Calculated properties

| Compound | Space group | Case | Functional | Result | measured |
|---|---|---|---|---|---|
| Ti12Ga8ON3 | R32 | no spin | r2SCAN | ρ 6.20 g/cm3; cohesive energy per atom 5.10 eV per atom; total density of states (TDOS) at EF 0.449 per eV per atom | - |
| Na2ZnSiSe4 | I-4 | - | r2SCAN | ρ 3.69 g/cm3; formation energy ΔEcp relative to the most competing phases 21 meV/atom; cohesive energy per atom 3.26 eV per atom | - |
| calcium silver oxide CaAg2O4 | I4_1/a, no. 88 | - | r2SCAN | ρ 5.99 g/cm3; formation energy ΔEcp relative to the most competing phases -61 meV/atom; cohesive energy per atom 3.85 eV per atom | - |
| hafnium titanium oxide Hf2TiO6 | P4_2/mnm, no. 136 | - | r2SCAN | ρ 7.82 g/cm3; formation energy ΔEcp relative to the most competing phases 50 meV/atom; cohesive energy per atom 7.42 eV per atom | - |
| HfZrRu2H6 | Amm2 | - | r2SCAN | ρ 9.10 g/cm3; formation energy ΔEcp relative to the most competing phases 0 meV/atom; cohesive energy per atom 4.30 eV per atom; total density of states (TDOS) at EF 0.21 per eV per atom | - |
| CuIn3P2S2 | P-4m2, no. 115 | - | r2SCAN | ρ 4.73 g/cm3; formation energy ΔEcp relative to the most competing phases 15 meV/atom; cohesive energy per atom 3.47 eV per atom | - |
| intermetallic La2Pt3Sn5 | Cmc2_1, no. 36 | - | r2SCAN | ρ 10.49 g/cm3; formation energy ΔEcp relative to the most competing phases 30 meV/atom; cohesive energy per atom 4.99 eV per atom; total density of states (TDOS) at EF 0.23 per eV per atom | - |
| hafnium tin oxide Hf2SnO5 | Pmmn, no. 59 | - | r2SCAN | ρ 8.84 g/cm3; cohesive energy per atom 6.74 eV per atom | - |
| intermetallic SmCoGa2 | Cmmm, no. 65 | - | r2SCAN | ρ 7.80 g/cm3; formation energy ΔEcp relative to the most competing phases 67 meV/atom; total density of states (TDOS) at EF 0.53 per eV per atom | - |
| ordered Ga0.5Al0.5Te | P-6m2, no. 187 | - | r2SCAN | ρ 4.52 g/cm3; formation energy ΔEcp relative to the most competing phases 16 meV/atom; cohesive energy per atom 3.20 eV per atom | - |
| scandium silicide Sc3Si2 | P4/mbm, no. 127 | - | r2SCAN | ρ 3.27 g/cm3; formation energy ΔEcp relative to the most competing phases 54 meV/atom; cohesive energy per atom 5.05 eV per atom; total density of states (TDOS) at EF 0.75 per eV per atom | - |
| titanium indium oxide Ti3InO | Cmcm, no. 63 | - | r2SCAN | ρ 6.12 g/cm3; formation energy ΔEcp relative to the most competing phases 27 meV/atom; cohesive energy per atom 5.12 eV per atom; total density of states (TDOS) at EF 0.49 per eV per atom | - |
| orthorhombic perovskite strontium metaplumbate | - | - | r2SCAN | ρ 7.70 g/cm3; formation energy ΔEcp relative to the most competing phases -21 meV/atom; cohesive energy per atom 4.53 eV per atom | density = 7.828 g/cm³ (perovskite, from unit-cell volume) |
| intermetallic YNi2Ga | Pnma, no. 62 | - | r2SCAN+rVV10 | ρ 7.30 g/cm3; formation energy ΔEcp relative to the most competing phases 50 meV/atom; cohesive energy per atom 4.81 eV per atom; total density of states (TDOS) at EF 0.66 per eV per atom | - |
| cobalt aluminum silicide CoAlSi | P2_1/m, no. 11 | - | r2SCAN | ρ 4.70 g/cm3; formation energy ΔEcp relative to the most competing phases 65 meV/atom; total density of states (TDOS) at EF 0.49 per eV per atom | - |
| ytterbium magnesium sulfide Yb2MgS4 | Fd-3m, no. 227 | - | r2SCAN+rVV10 | ρ 5.02 g/cm3; formation energy ΔEcp relative to the most competing phases 78 meV/atom; cohesive energy per atom 4.59 eV per atom | - |